Q: What does r2SCAN+rVV10 give for the reaction [C4H7O2]* + Mo(CO)6 → [C4H7O2]Mo(CO)5* + CO at a full inhibitor layer of butanoic acid (bound by nPrCOOH → C4H7O2* + ½ H2; 5.6 per nm²), less one molecule per cell, on pristine TiN(100) (1.78 nm² surface unit cell) (remark: not checked against measurements; a higher saddle may lie on the way; an unconfirmed saddle)?
A: The TS energy relative to separated reactants is 0.96 eV and the energy barrier with respect to the adsorbed state is 1.34 eV.